DFT results

Within LAK on r2SCAN geometries, an O atom (bonded to 3 Ga; 3.21 Å from the defect) at interstitial H (charge +1; as a hydroxyl; nearest metals Ga at 2.5 Å, Ga at 2.5 Å, Ga at 2.7 Å, Ga at 2.9 Å and Ga at 3.1 Å) in amorphous-phase Ga$_2$O$_3$ (remark: such values missed their lab check; a learned potential made the glass) is found to have a ¹⁷O quadrupolar coupling constant C_Q of 5.85 MHz.
Within PBEsol ΔSCF on r2SCAN+rVV10 geometries, a surface Al atom (bonded to F and 3 N; 1.7 Å below the adsorbate-free surface's top heavy atom; one of 2 alike) beside reacted HBr (split into Br (on Al) and H (on F)) on (0001)-oriented AlN with three-quarters of a monolayer of fluorine atoms, referenced to the topmost aluminum layer (surface coverage 1.00 nm⁻²) (remark: its lab check passed, but had no case like this; the slab has an unscreened polarization field; the slab's own field lowers the top's lines by roughly 0.55 eV against the substrate's; its calibration, in a metal, may not carry over; other products may be lower) is found to have a BE(Al 2p3/2) relative to E$_{vac}$ of the surface prior to adsorption (single-line experimental calibration) of 79.61 eV.
adsorbed N$_2$O on Ru(0001) with preadsorbed PF$_3$ at 2.9 per nm² (cell cross-section 1.02 nm^2) was studied in RPBE//rev-vdW-DF2 (remark: the same calculation in rev-vdW-DF2 missed its lab check on clean surfaces; an adsorbed state may be short-lived), where its change in adsorption energy relative to the clean surface (positive = weaker binding) equals 0.30 eV.
the product complex of the gas-phase abstraction Rh(EtCp)(CO)2 + O → Rh(cyclo[C(CHCH3)CHCHCHCH])(CO)2 + OH (spin triplet) was studied in r2SCAN-D4//ωB97X-D3(BJ) (remark: not checked against measurements), where its relative enthalpy at 298 K (vs. separated reactants) equals -171.3 kJ/mol.
Within HSE06, Ca on Al's site next to interstitial Cu in alpha-Al2O3 (R-3c) (charge -1, spin 1/2, about C3 symmetry, nucleus: O with 4 Al at 1.80 to 2.00 Å, 4.42 Å from the atom with the most spin, mean of 3 alike) (remark: this charge is never the stable one; the sign means little, as η is near 1) is found to have a ¹⁷O C$_Q$ of -2.19 MHz and a η of 0.96.
N on O's site next to N on O's site in MgO (Fm-3m) (charge -1, spin 1/2, about D2h symmetry, nucleus: Mg with 2 N at 2.09 to 2.10 Å and 4 O at 2.11 to 2.16 Å, 2.09 Å from the atom with the most spin, mean of 2 alike) was studied in HSE06, where its e²qQ/h for ²⁵Mg equals 7.23 MHz, its η equals 0.43, its Voronoi atomic spin population ρ equals -0.001 electrons, its integrated s spin density inside the atomic PAW sphere equals -0.004 electrons, its PAW-sphere p spin population of the atom equals 0.001 electrons and its atomic d spin population ρ$_d$ (PAW sphere) equals 0.003 electrons.
Within r2SCAN molecular dynamics, the recoil ejection of MoF from the surface of initially bare Mo(100), then modified (added F: 7.6 per nm²) (kick along the outward normal to the group MoF as a whole with ligands that it shared with its neighbours, which has 8 Mo-Mo and 1 F-Mo bonds to the surface and whose Mo lies 1.60 Å below the highest atom, 0.79 nm² cell at 0 K, one trajectory after a recoil of 7.767 eV) is found to have an outward z-displacement of MoF at time 15.51 fs of 0.54 Å, an outward z-displacement of MoF at time 32.62 fs of 1.05 Å, an outward z-displacement of MoF at time 51.42 fs of 1.53 Å, an outward z-displacement of MoF at time 73.06 fs of 2.01 Å, an outward z-displacement of MoF at time 102.48 fs of 2.55 Å and an outward z-displacement of MoF at time 134.8 fs of 3.04 Å.
Within PBEsol, the band of the O-H stretch of weakly hydrogen-bonded OH bonded to B (one mode per cell) at the reacting site before the step B-O-H* + HfCl4 → B-O-HfCl3* + HCl (earlier: BCl3 binds at O-H and loses Cl as HCl, then H2O replaces the grafted group's Cl with OH, releasing HCl (twice)) on hydroxylated (101) face of α-cristobalite SiO$_2$ with 4.9 OH nm⁻² present as single silanols (supercell cross-section 1.6 nm²) (remark: such values missed their lab check in r2SCAN+rVV10) is found to have an ω$_{harm}$ of 3593 1/cm.
Interstitial Ag in Mo3Si (Pm-3n) was studied in PBEsol on r2SCAN geometries (remark: not checked against measurements; it pushes an atom of Si off its site), where its E$_{sol}$(Ag) vs. bulk Ag equals 7.94 eV.
Within r²SCAN, S bound to the Si vacancy in orthorhombic Si$_2$Zr (#63) (minimum-energy site among the crystallographically distinct Si positions) (remark: not checked against measurements; includes the vacancy's move to another kind of site) is found to have a common logarithm of the vacancy content per matrix atom that puts half of the S in S–vacancy complexes at 100 °C of -49.7, a common logarithm of the vacancy content per matrix atom that puts half of the S in S–vacancy complexes at 400 °C of -27.6 and a common logarithm of the vacancy content per matrix atom that puts half of the S in S–vacancy complexes at 800 °C of -17.3.
A vacancy on the B sublattice neighboring an O-on-N substitution in c-BN (charge +1, spin 3/2, about C3v symmetry, nucleus: N with 3 B at 1.53 Å, with the most spin, mean of 3 alike) was studied in DD-PBE0 on HSE06 geometries (remark: a state with opposed spins is lower; not HSE06's ground state), where its ¹⁴N isotropic hyperfine coupling constant equals 13.2 MHz, its ¹⁴N dipolar HFCC A$_{dip}$ (A∥ = A$_{iso}$ + 2A_dip) equals 13.0 MHz, its ¹⁴N nuclear quadrupole coupling constant equals 3.43 MHz and its Voronoi atomic spin population ρ equals 0.752 electrons.
Within PBEsol ΔSCF on r2SCAN+rVV10 geometries, a surface Ga atom (bonded to 3 As, and to O of the adsorbate; 0.6 Å below the adsorbate-free surface's top heavy atom) beside intact adsorbed H2O on pristine In$_{0.5}$Ga$_{0.5}$As(110) (surface coverage 0.69 nm⁻²) (remark: its lab check passed, but had no case like this; the alloy is an ordered stand-in) is found to have a Ga 2p3/2 core-level shift with respect to the substrate line of 0.16 eV.